amorphous SiO2 with 4.1 OH per nm², reaction [C2H5O]* + MoF6 → F* + [C2H5O]MoF5 at a full inhibitor layer of ethanol (bound by EtOH + OH* → C2H5O* + H2O; 3.4 per nm²), less one molecule per cell,, 1.45 nm² cell by r²SCAN+rVV10 (remark: one patch of a glass that a learned potential made; the slab has a lower form) -> net Bader charge of the reacting Si atom at the TS 3.35 e, net Bader charge of the reacting O atom at the TS -1.23 e, net Bader charge of the reacting Mo atom at the TS 3.16 e, net Bader charge of the reacting F atom at the TS -0.73 e